We ran r2SCAN meta-GGA on Ir-193 Moessbauer spectrometry of tetragonal Ta₂IrAu [No. 123] and found that its isomer shift against Ir metal (Ir) is 0.97 mm/s.
We ran r2SCAN meta-GGA on tetragonal BaMg₂IrZn [No. 123] and found that its quadrupole coupling size (Mg) is 21.0 MHz, its highest NQR line (Mg) is 6.29 MHz, its field gradient Vzz (Zn) is -13.4 ×10²¹ V/m², its field gradient's asymmetry (Zn) is 0.00, its quadrupole coupling size (Zn) is 39.5 MHz and its highest NQR line (Zn) is 11.8 MHz.